First-principles data

1. the reaction Ir(CH2CHCHCH2)(Cp)* → Ir(cyclo[CCHCHCHCH])(CH2CHCHCH2)* + H* on Ir(111) precovered with 5.6 NH per nm², 1.61 nm² cell: harmonic transition-state theory on RPBE//rev-vdW-DF2 (remark: the layer rearranges into a lower form than its reference; the layer has a lower arrangement that the search missed; counts from the reactant's rearranged layer; the top may be too high, as its layer is in a higher form than the reactant's; the search may have missed a lower arrangement of the layer; may be too fast, as any rise to the separated fragments isn't counted; the reactant is unbound in this method, so this means little) decadic logarithm of the forward rate coefficient in s⁻¹ at 200 °C 1.0, decadic logarithm of the forward rate coefficient in s⁻¹ at 300 °C 3.0, decadic logarithm of the forward rate coefficient in s⁻¹ at 400 °C 4.4